{"compound": "a shorted capacitor of polar (Pca21) ZrO2 (001) between Re(0001) electrodes", "system": "8 cation planes thick, hcp Re strained to fit the film, abrupt single-domain model, polarization counted from cubic fluorite, at the interface that the polarization points away from", "method": "r²SCAN+rVV10", "remark": "not checked against measurements; the electrode is strained by up to 6.0%", "number of contacts from film O to electrode Re, normalized by interface area [per nm²]": 22.5, "smallest interatomic separation between film-side O and electrode-side Re [Å]": 2.07, "average O(film)–Re(electrode) bond length [Å]": 2.15, "number of contacts from film Zr to electrode Re, normalized by interface area [per nm²]": 30.0, "smallest interatomic separation between film-side Zr and electrode-side Re [Å]": 3.00, "average Zr(film)–Re(electrode) bond length [Å]": 3.36}